First-principles data

formula; system; functional; remark; integrated IR absorption intensity per cell, polarised along the surface normal [km/mol]
α-cristobalite SiO2(101) with a single-silanol density of 4.9 nm⁻²; band of the antisymmetric Si-O stretch of O bonded to two Si (one mode per cell) at the reacting site before the step O-SiMe3* + SiCl4 → O-SiCl3* + SiMe3Cl (earlier: SiMe3(NMe2) binds at O-H and loses NMe2 as HNMe2), 1.6 nm² supercell; HSE06-D3(BJ); not checked against measurements; 370